We ran rVV10 on the (11-20) surface of Hg2Zn3S5 in R3m (7.8 Å film) (remark: doubtful: it includes the strain energy of another functional's geometry) and found that its E_surf is 0.40 J/m².
When the RuCuAl4 (100) surface in No. 97 (5.9 Å film) is calculated with r²SCAN, the E_surf is 1.80 J/m².
When the MgCd2Te3 (11-20) surface in No. 156 (9.3 Å film) is calculated with MACE-MPA-0 (machine-learned potential), the E_surf is 0.21 J/m².
When the HfNbCN (11-20) surface in No. 187 (7.4 Å film) is calculated with PBE (remark: doubtful: it includes the strain energy of another functional's geometry), the E_surf is 1.60 J/m².